Calculated properties

r²SCAN+rVV10 run on KAsS2 (R-3) finished: D_calc = 2.70 g/cm^3, energy above the convex hull of competing phases = 35 meV/atom, cohesive energy of the solid = 3.28 eV atom⁻¹